Calculated properties

According to r²SCAN+rVV10, Al2TaSbO8 in Cm (remark: doubtful) has a harmonic average of the effective mass of holes over crystal directions of 3.320 m₀.